At the r²SCAN level, MgMn2 (P63/mmc) shows a shear modulus of 50 GPa and an E-modulus of 114 GPa.